tetragonal Y₅RuAg₄ in P4/mmm, no. 123
functional: HSE06
DOS near EF (about ±0.2 eV): 0.498 states/eV per atom

IrAu2Zn5 in C2/m
functional: r2SCAN+SOC
DOS near EF (about ±0.4 eV): 0.280 states/eV per atom